r2SCAN with half a core hole predicts that an O atom (neighbours Ga at 1.83 Å (which has 4 O), Zn at 1.92 Å (4 O), Zn at 1.93 Å (4 O)) in amorphous indium gallium zinc oxide with an atomic ratio of In:Ga:Zn = 1:3:6 (defect-free, quenched sample 8, 1 eV broadening, energy scale calibrated to ZnO's measured peak) (remark: not checked against measurements; a learned potential made the glass) has a maximum cross-section σ_max of the 1st of 3 O K-edge absorption peaks of 1.09 Mb, an O K-edge XAS intensity at the top of peak 2 of 3 (as a cross section) of 1.17 Mb and a maximum cross-section of the 3rd of 3 peaks in the O K-edge absorption spectrum of 0.50 Mb.